{"compound": "Nb8Ta3BiO28F4", "space_group": "Cmmm, #65", "method": "HSE", "net magnetization [μ_B/atom]": 0.0}
{"compound": "InSbSe", "space_group": "R-3m, #166", "method": "optB86b-vdW", "net magnetization [μ_B/atom]": 0.0}